According to the study of adsorption in HSE06+D4 (starting from r²SCAN's structures), orthorhombic YPbSnGe (010) in Cmcm has an adsorption energy of O by HSE06+D4 of 1.35 eV.
According to the study of adsorption in HSE06+D4 (starting from r²SCAN's structures), tetragonal Y$_{2}$Ge$_{2}$O$_{7}$ (001) in P4$_{1}$2$_{1}$2 (slab: large) has an adsorption energy of O by HSE06+D4 of 3.60 eV, an adsorption energy of H2O by HSE06+D4 of -1.37 eV and an adsorption energy of O less that of H2O by HSE06+D4 of 4.96 eV.
At the the study of adsorption in HSE06+D4 (starting from r²SCAN's structures) level, the (110) surface of CdIn2SiN4 in Pmn21 shows an adsorption energy of O by HSE06+D4 of 2.32 eV, an adsorption energy of S by HSE06+D4 of -0.72 eV and an adsorption energy of O less that of S by HSE06+D4 of 3.04 eV.
At the the study of adsorption in HSE06+D4 (starting from r²SCAN+rVV10's structures) level, trigonal TlIn$_{7}$P$_{8}$ (10$\bar{1}$0) in P3m1 shows an adsorption energy of O by HSE06+D4 of 0.95 eV.
According to the study of adsorption in HSE06+D4 (starting from r²SCAN+rVV10's structures), tetragonal ZnPtSe$_{2}$ (001) in P4$_{2}$/mmc has an adsorption energy of O by HSE06+D4 of 2.20 eV, an adsorption energy of S by HSE06+D4 of 0.55 eV and an adsorption energy of O less that of S by HSE06+D4 of 1.65 eV.
At the the study of adsorption in HSE06+D4 (starting from r²SCAN's structures) level, tetragonal ordered Ge$_{0.75}$Si$_{0.25}$ (102) in I$\bar{4}$2d shows an adsorption energy of O by HSE06+D4 of -0.24 eV.
At the the study of adsorption in HSE06+D4 (starting from r²SCAN+rVV10's structures) level, tetragonal Ag$_{2}$HgGeSe$_{4}$ (110) in I$\bar{4}$ shows an adsorption energy of O by HSE06+D4 of 2.07 eV, an adsorption energy of S by HSE06+D4 of 0.45 eV and an adsorption energy of O less that of S by HSE06+D4 of 1.62 eV.
According to the study of adsorption in HSE06+D4 (starting from r²SCAN's structures), the (0001) surface of Ta2Ge2C in P63/mmc has an adsorption energy of O by HSE06+D4 of -0.02 eV.
According to the study of adsorption in HSE06+D4 (starting from r²SCAN+rVV10's structures), the (102) surface of CdZn3Te4 in I-42m has an adsorption energy of O by HSE06+D4 of 1.97 eV, an adsorption energy of S by HSE06+D4 of 0.51 eV and an adsorption energy of O less that of S by HSE06+D4 of 1.46 eV.
At the the study of adsorption in HSE06+D4 (starting from r²SCAN+rVV10's structures) level, orthorhombic BaPtSe$_{2}$ (110) in Cmcm shows an adsorption energy of O by HSE06+D4 of 1.19 eV, an adsorption energy of S by HSE06+D4 of -0.08 eV and an adsorption energy of O less that of S by HSE06+D4 of 1.28 eV.
According to the study of adsorption in HSE06+D4 (starting from r²SCAN's structures), trigonal V$_{2}$Cd$_{2}$C (0001) in P$\bar{3}$m1 has an adsorption energy of O by HSE06+D4 of 1.78 eV.